Y$_{3}$Sc$_{2}$AlN$_{6}$ (#12); DFT-PBEsol; formation energy: -1.68 eV per atom
TeSe$_{2}$ (#5); vdW-DF; formation energy: -0.02 eV per atom
CeCl6CsNa2 (#146); MACE-MPA-0 (machine-learned potential); formation energy: -2.14 eV per atom
Sr$_{3}$GeO (#74); DFT-PBEsol (remark: doubtful: the gap is so narrow that the bands may be crossed or inverted); calculated band gap: 0.09 eV
Zr$_{2}$TiCu (#123), +1% biaxial strain in the (100) plane; DFT (r2SCAN); density of states within about 0.2 eV of the Fermi level: 0.752 states/eV per atom; mean Fermi velocity: 2.915 10⁵ m/s; energy relative to the unstrained cell: 2.286 meV/atom; mean in-plane stress, positive in tension: 1.917 GPa
IrCuZnSn (#119); DFT (r2SCAN); volume: 15.0 Å³ per atom
WPtGe (#129); PET-OMat-S (machine-learned potential); bulk modulus: 101 GPa
pyrochlore scandium pyrosilicate (#227), -2% biaxial strain in the (111) plane; DFT-PBEsol (remark: without LO-TO splitting); highest zone-center phonon frequency: 917 cm⁻¹
BiSbGeO$_{5}$ (#8), +2.4% uniaxial strain along [001], other dimensions held; DFT-PBEsol; energy relative to the unstrained cell: 2.813 meV/atom; uniaxial stress, positive in tension: 2.551 GPa
HgAl2Se2 (R-3m); hybrid DFT (HSE06); volume: 29.9 Å³ per atom
ReAg$_{8}$ (#139); MACE-MPA-0 (machine-learned potential); elastic constant C44: 56.00 GPa; Poisson's ratio (Hill average): 0.344; longitudinal speed of sound in a polycrystal: 3.608 km/s; transverse speed of sound in a polycrystal: 1.759 km/s; elastic Debye temperature: 225.9 K
LaNiO$_{3}$ (#74), +0.75% shear strain between [010] and [001]; hybrid DFT (HSE06); density of states within about 0.2 eV of the Fermi level: 0.176 states/eV per atom; energy relative to the unstrained cell: 0.190 meV/atom; shear stress: 0.719 GPa